Simulation summary

Within G0W0 from r2SCAN (with r2SCAN's spin-orbit coupling added), ordered Mg0.5Hg0.5SnP2 (space group I-4, #82) is found to have a calculated direct QP gap (G₀W₀+SOC) of 1.30 eV and a calculated energy of the minimum direct gap above Eg in G₀W₀ with SO coupling of 0.00 eV.

ordered ZnTe0.5S0.5 (space group Cm, #8) was studied in G0W0 from r2SCAN (with r2SCAN's spin-orbit coupling added), where its calculated direct QP gap (G₀W₀+SOC) equals 2.33 eV and its calculated energy of the minimum direct gap above Eg in G₀W₀ with SO coupling equals 0.00 eV.

ordered Ga0.75Al0.25N (space group Pmn21, #31) was studied in G0W0 from r2SCAN (with r2SCAN's spin-orbit coupling added), where its calculated direct QP gap (G₀W₀+SOC) equals 4.19 eV and its calculated energy of the minimum direct gap above Eg in G₀W₀ with SO coupling equals 0.00 eV.

Ga2GeN4Zn (space group I-42m, #121) was studied in G0W0 from r2SCAN (with r2SCAN's spin-orbit coupling added), where its calculated direct QP gap (G₀W₀+SOC) equals 3.25 eV and its calculated energy of the minimum direct gap above Eg in G₀W₀ with SO coupling equals 0.00 eV.

Within G0W0 from r2SCAN (with r2SCAN's spin-orbit coupling added), chalcopyrite GaLiTe2 is found to have a calculated direct QP gap (G₀W₀+SOC) of 2.81 eV and a calculated energy of the minimum direct gap above Eg in G₀W₀ with SO coupling of 0.09 eV.